r²SCAN gives Cu2O [Pn-3m] a calculated min. direct gap of 0.766 eV. Experimentally, Cu2O (Pn-3m) has a band gap of 2.1 eV (direct).
LAK gives KCaCl3 (potassium calcium chloride) [Pm-3m] a mean atomic volume of 31 Å3/atom.
r2SCAN+rVV10 gives 1T-SnSSe a mean atomic volume of 25 Å3/atom.
SevenNet-l3i5 (machine-learned potential) gives ZnMg2O3 [P-6m2] an energy relative to the ordered P-3m1 structure of 0.577 meV per atom.
HSE06@PBE predicts that NbTaO5 [C2/m] has a calculated energy band gap of 3.7 eV.
GGA-PBEsol gives Ta2InSnS4 [P-6m2] a mean atomic volume of 20 Å3/atom.
GGA-PBE predicts that Ti2CaPbO6 [P4/mmm] has a reciprocal of the direction-averaged inverse hole effective mass of 0.488 m_e.
PBE+U predicts that CrReSr3O7 [I4mm] has a maximum spin magnetic moment on a single atom of 2.850 μ_B.